Ta₂O₅ [Cmmm], (100) slab, 5.8 Å film
functional: PBE
ionization potential: 6.07 eV